Simulation summary

amorphous indium gallium oxide with an atomic In:Ga ratio of 3:1, In atom (bonded to 6 O; 3.91 Å from the defect) at interstitial H (charge -1; as H on metal; nearest metals In at 1.8 Å, In at 2.3 Å, Ga at 2.4 Å, Ga at 2.6 Å and Ga at 2.9 Å)
functional: DFT-r2SCAN
remark: such values missed their lab check, which had only other elements; a learned potential made the glass; it may ionize in a larger cell; usually not the lowest form at this charge; the sign means little, as η is near 1
quadrupole coupling C_Q of ¹¹⁵In: -171 MHz
field-gradient asymmetry η: 1

a-In–Ga–Zn–O with cation ratio In:Ga:Zn = 10:1:1, In atom (bonded to 5 O; 3.31 Å from the defect) at two interstitial H from a split H2 (charge 0; as one H on metal and a hydroxyl; the metals nearest to either H are In at 1.9 Å, In at 2.0 Å, In at 2.5 Å, In at 2.6 Å and In at 2.7 Å)
functional: DFT-r2SCAN
remark: such values missed their lab check, which had only other elements; a learned potential made the glass
quadrupole coupling C_Q of ¹¹⁵In: -375 MHz
field-gradient asymmetry η: 0.61

a-In–Ga–Zn–O with cation ratio In:Ga:Zn = 2:3:1, In atom (bonded to 6 O at 2.05 to 2.30 Å), quenched sample no. 4, free of defects
functional: DFT-r2SCAN
remark: such values missed their lab check, which had only other elements; a learned potential made the glass; the sign means little, as η is near 1
quadrupole coupling C_Q of ¹¹⁵In: -214 MHz
field-gradient asymmetry η: 0.90

amorphous In-Ga oxide (In:Ga = 2:1), In atom (bonded to 6 O; 2.48 Å from the defect) at an O vacancy (charge +2; the missing O was bonded to 2 In and 1 Ga; nearest metals Ga at 2.0 Å, In at 2.3 Å, In at 2.5 Å, Ga at 2.7 Å and In at 3.0 Å)
functional: HSE06 on r2SCAN geometries
remark: such values missed their lab check, which had only other elements; a learned potential made the glass
quadrupole coupling C_Q of ¹¹⁵In: -245 MHz

a-InGaZnO4 (cooling rate 3 K/ps), In atom (bonded to 5 O; 3.77 Å from the defect) at an O vacancy (charge +2; the missing O was bonded to 2 Ga and 2 Zn; nearest metals Ga at 2.1 Å, Zn at 2.2 Å, Zn at 2.3 Å, Ga at 2.4 Å and In at 3.4 Å)
functional: DFT-r2SCAN
remark: such values missed their lab check, which had only other elements; a learned potential made the glass
quadrupole coupling C_Q of ¹¹⁵In: -254 MHz
field-gradient asymmetry η: 0.74

amorphous indium zinc oxide with an atomic In:Zn ratio of 2:1, In atom (bonded to 5 O; 3.97 Å from the defect) at two interstitial H from a split H2 (charge 0; as one H on metal and a hydroxyl; the metals nearest to either H are Zn at 1.8 Å, In at 2.0 Å, Zn at 2.5 Å, In at 2.6 Å and In at 2.6 Å)
functional: HSE06 on r2SCAN geometries
remark: such values missed their lab check, which had only other elements; a learned potential made the glass
quadrupole coupling C_Q of ¹¹⁵In: -100 MHz

amorphous indium zinc oxide with an atomic In:Zn ratio of 5:1, In atom (neighbours O at 2.11, 2.11, 2.17 and 2.22 Å; H at 1.77 Å; nearest metal Zn at 3.18 Å; 1.77 Å from the defect) at an O vacancy holding one H (charge -1; as H on metal; the missing O was bonded to 3 In; nearest metals In at 1.9 Å, In at 2.0 Å, In at 3.4 Å, In at 3.5 Å and Zn at 3.5 Å)
functional: HSE06 on r2SCAN geometries
remark: such values missed their lab check, which had only other elements; a learned potential made the glass; it may ionize in a larger cell; metals trap two of the electrons, and in HSE06 such forms are almost never as stable as charge +1
quadrupole coupling C_Q of ¹¹⁵In: -177 MHz
field-gradient asymmetry η: 0.67

a-In–Ga–Zn–O with cation ratio In:Ga:Zn = 2:1:1, In atom (bonded to 7 O at 2.13 to 2.62 Å), quenched sample no. 8, free of defects
functional: HSE06 on r2SCAN geometries
remark: such values missed their lab check, which had only other elements; a learned potential made the glass
quadrupole coupling C_Q of ¹¹⁵In: -175 MHz

amorphous indium gallium oxide with an atomic In:Ga ratio of 1:1, In atom (bonded to 4 O at 2.04 to 2.11 Å), quenched sample no. 7, free of defects
functional: DFT-r2SCAN
remark: such values missed their lab check, which had only other elements; a learned potential made the glass
quadrupole coupling C_Q of ¹¹⁵In: -322 MHz
field-gradient asymmetry η: 0.46

In2O3 (amorphous), In atom (neighbours O at 2.08, 2.10, 2.14 and 2.30 Å; H at 1.88 Å; nearest metal In at 3.29 Å; 1.88 Å from the defect) at an O vacancy holding two H (charge +2; as one H on metal and a hydroxyl; the missing O was bonded to 3 In; nearest metals In at 2.2 Å, In at 2.3 Å, In at 2.4 Å, In at 3.2 Å and In at 3.2 Å)
functional: HSE06 on r2SCAN geometries
remark: such values missed their lab check, which had only other elements; a learned potential made the glass
quadrupole coupling C_Q of ¹¹⁵In: 380 MHz
field-gradient asymmetry η: 0.26

a-In–Ga–Zn–O with cation ratio In:Ga:Zn = 3:2:1, In atom (bonded to 5 O; to 6 O without the defect; 2.78 Å from the defect) at an O vacancy with one H 6.8 Å away (charge +1; as H on metal; the missing O was bonded to 2 In, 1 Ga and 1 Zn; the metals nearest to the vacant site are Zn at 1.9 Å, In at 1.9 Å, Ga at 2.3 Å, In at 2.5 Å and In at 3.4 Å)
functional: LAK on r2SCAN geometries
remark: such values missed their lab check, which had only other elements; a learned potential made the glass; includes a lasting rearrangement of the glass
quadrupole coupling C_Q of ¹¹⁵In: 261 MHz

amorphous indium zinc oxide with an atomic In:Zn ratio of 1:2, In atom (bonded to 6 O at 2.05 to 2.48 Å), quenched sample no. 7, free of defects
functional: DFT-r2SCAN
remark: such values missed their lab check, which had only other elements; a learned potential made the glass
quadrupole coupling C_Q of ¹¹⁵In: -277 MHz
field-gradient asymmetry η: 0.58